Computed values

cubic CaF₂, oxygen–vacancy defect pair (O_F–Va_Ca) by HSE06 hybrid DFT (remark: O_F–v_Ca(+1) can rearrange into a lower defect; the host may rearrange around O_F–v_Ca(+1); O_F–v_Ca can rearrange into a lower defect) → (2+/+) thermodynamic transition level above the valence band edge 0.69 eV, (2+/+) thermodynamic transition level below the conduction band edge 8.76 eV